First-principles data

r²SCAN run on MgCo4Ge6 (I-42m) finished: formation energy = -0.12 eV per atom
r2SCAN+rVV10 run on CsHgScTe3 (Cmcm) finished: electrons per atom (filled shells, Te 5s) = 1.8, band centre from the valence band top (filled shells, Te 5s) = -11.04 eV, electrons per atom (filled shells, Te 5p) = 4.8, band centre from the valence band top (filled shells, Te 5p) = -2.25 eV
r²SCAN run on YPt9Sn2 (P4/mmm) finished: formation energy = -0.61 eV per atom
r²SCAN run on Ni9AlSi2 (P4/mmm) finished: width of hyperbolic range = 0.00 eV, mean interband ε2 from 800 to 2500 nm = 59